Formula, Theory, Energy from the start [eV]
"Si: the Si(001) surface with 1 As, 2 P and 2 H added, structure 4b1b35", r²SCAN, -2.93